Calculated properties

W(110) with adsorbed Al(CH3)2Cl | r²SCAN+rVV10//rev-vdW-DF2 (remark: the same calculation in rev-vdW-DF2 missed its lab check on binding energies; some starts fell apart, so it may be short-lived) | harmonic free energy of adsorption at 10 Pa (200 °C): -1.03 eV | harmonic free energy of adsorption at 10 Pa (300 °C): -0.76 eV | harmonic free energy of adsorption at 10 Pa (400 °C): -0.48 eV